Calculated properties

| formula | symmetry | case | functional | remark | result |
|---|---|---|---|---|---|
| Pt4Cu3Al | I4/mmm | -2% (001) biaxial strain | EAM (force field) | doubtful: it relaxed to a cell whose proportions differ from the given one's by over 8% | E_strain 5.418 meV atom⁻¹; average in-plane stress (tensile positive) -3.335 GPa |
| LiNO3 | R-3c | uniaxial [1-100] strain of +1.5% | GGA-PBEsol | - | E_strain 0.377 meV atom⁻¹; axial stress under uniaxial loading (tensile positive) 1.314 GPa |
| La2NiSb | Pnma | uniaxial [001] strain of +2% | PET-OMat-S (machine-learned potential) | - | E_strain 1.382 meV atom⁻¹; axial stress under uniaxial loading (tensile positive) 0.783 GPa |
| Pb2SeS | P4/mmm | +1.5% (001) biaxial strain, out-of-plane dimension fixed | GGA-PBEsol | - | E_strain 5.423 meV atom⁻¹; average in-plane stress (tensile positive) 2.101 GPa |
| Hg3Zn5S6Te2 | P3m1 | uniaxial [0001] strain of +0.5% | GGA-PBEsol | - | E_strain 0.165 meV atom⁻¹; axial stress under uniaxial loading (tensile positive) 0.449 GPa |
| MgSiO3 post-perovskite | - | uniaxial [100] strain of +2.4% | rigid-ion Morse (force field) | - | E_strain 5.966 meV atom⁻¹; axial stress under uniaxial loading (tensile positive) 8.888 GPa |
| CsRbLi2Br4 | Imm2 | +2.4% shear strain between [100] and [010] | vdW-DF-C09 | - | E_strain 0.240 meV atom⁻¹; tangential stress 0.103 GPa |
| Sc8C2N2Se3S | C2/m | -4.5% (001) biaxial strain, out-of-plane dimension fixed | SevenNet-l3i5 (machine-learned potential) | - | E_strain 58.62 meV atom⁻¹; average in-plane stress (tensile positive) -14.53 GPa |